crystal	case	functional	remark	per-cell infrared absorption intensity for light polarized normal to the surface [km/mol]
Q³ α-cristobalite SiO2(101) surface (4.9 SiOH nm⁻²)	band of the antisymmetric Si-O stretch of O bonded to Ru and two Si (one mode per cell) at the reacting site after the step O-Ru(C5H5)* + H2O → O-Ru(OH)* + CpH (earlier: RuCp2 binds at O-H and loses Cp as CpH), lateral cell size 1.6 nm²	r2SCAN+rVV10	not checked against measurements; the product may have lower forms	1.4